First-principles data

We ran HSEsol on TiGeO4 (I-4m2, tetragonal) (biaxial ε∥ = +1.2%, (001) plane) and found that its calculated lowest direct bandgap is 4.160 eV.
When CaZrN2 (R-3m, rhombohedral) (under 12 GPa) is calculated with SevenNet-0 (machine-learned potential), the wavenumber of the lowest-lying optical phonon at the Brillouin zone centre (negative if imaginary) is 151.3 1/cm.
We ran optB88-vdW on strontium telluride (SrTe) (P63/mmc, hexagonal) (under 1.5 GPa) and found that its cell volume per atom is 36.5 Å³/atom.
We ran DD-r2SCANH on BaCaPt2O6 (Amm2, orthorhombic) and found that its calculated energy band gap is 2.57 eV.
When Ge3SiO8 (P2/m, monoclinic) is calculated with HSE12s, the calculated lowest direct bandgap is 4.875 eV.
When YAgSSe (P21, monoclinic) is calculated with DFT-HSE06, the calculated lowest direct bandgap is 1.936 eV and the mh* (harmonic average over directions) is 0.514 m₀.
When Ti8Hg (I4/mmm) is calculated with DFT-r2SCAN, the mean density of states in a window of roughly ±0.2 eV centred on EF is 1.218 states/eV per atom.
When Cu2CdSiTeS3 (Cm) is calculated with DFT-PBEsol, the polycrystalline shear wave velocity is 2.348 km/s and the Debye temperature from elastic constants is 286.4 K.